HISS predicts that interstitial-type F defect near the boundary of non-crystalline HfO2 on non-crystalline InGa3Zn2O8 (amorphous InGa3Zn2O8 layer, 5.4 Å away from interface 1, bonded to 1 gallium when the charge is +1 and to 2 zinc when it is -1) (remark: one site in one model; shallow levels aren't counted; includes a wider rearrangement of the stack; the defect moves or rebonds away from this site) has a stable charge state at the a-InGa3Zn2O8 VBM of 1 e and a most stable charge state when E_F lies at the CBM of a-InGa3Zn2O8 of -1 e.